DFT results

| formula | symmetry | system | theory | result |
|---|---|---|---|---|
| tetragonal KNaLi₂Mg₂Si₂S₈ | No. 81 | - | r2SCAN+rVV10 | cell volume per atom 21.1 Å3/atom |
| cubic ZnMnIn₄O₈ | No. 216 | - | r2SCAN+U | shear modulus 59 GPa; Young modulus 157 GPa |
| tetragonal Be₂SiO₄ | No. 122 | temperature: 300, grain: 20 | r2SCAN meta-GGA | c-axis κ_lat at 300 K from first-principles Boltzmann transport (r²SCAN) 84.32 W/m·K |
| ZnGa2SnN4 | Pc | - | r2SCANh | cell volume per atom 12.3 Å3/atom |